With HSE06, we obtain for monoclinic MnGeCl4 (space group C2/m) a calculated Eg^dir of 4.07 eV. With r2SCAN, we obtain for hexagonal Fe3Sn an ωp of 5.13 eV, a r.m.s. Fermi speed of 5.07 ×10⁵ m/s, a ρλ of 11.9 ×10⁻¹⁶ Ω m², a smallest principal plasma frequency of 4.96 eV, a largest intraband plasma frequency of 5.46 eV and a ρ0λ along the best axis of 9.90 ×10⁻¹⁶ Ω m². With r²SCAN+rVV10, we obtain for monoclinic Y6Bi2As3Te (space group C2/m) a C46 of -9.3 GPa. Calculations on trigonal Li6HfZr2N6 (space group P-31m) with r2SCAN yield an ab-plane effective electron mass of 0.58 mₑ and an effective mass of electrons along the crystallographic c axis of 4.7 mₑ.